Simulation summary

## Sr2Sb2O7 weberite
a fit to the RPA's screening (on r²SCAN's bands) results
inverse range of the screening: 1.42 Å⁻¹

## Ba2La2Se5 [Cmcm]
a fit to the RPA's screening (on r²SCAN's bands) results
inverse range of the screening: 1.19 Å⁻¹

## tetragonal Pb6(BAs4O16)(AsO4) [P-4]
a fit to the RPA's screening (on r²SCAN's bands) results
inverse range of the screening: 1.27 Å⁻¹

## trigonal Mg4Nb2O9 [P-3c1]
a fit to the RPA's screening (on r²SCAN's bands) results
inverse range of the screening: 1.42 Å⁻¹